Simulation summary

| formula | space group | theory | remark | formation energy [eV/atom] |
|---|---|---|---|---|
| CoNi2Si6 | P-3m1 | PBE | doubtful: it includes the strain energy of another functional's geometry | -0.39 |
| BiIn<sub>3</sub>Se<sub>2</sub>Te<sub>4</sub> | Imm2 | r²SCAN | - | -0.21 |
| SrCdO2 (strontium cadmium oxide) | R-3m, No. 166 | SevenNet-l3i5 (machine-learned potential) | - | -1.88 |
| MgRuO3 | R-3 | PBEsol | - | -1.63 |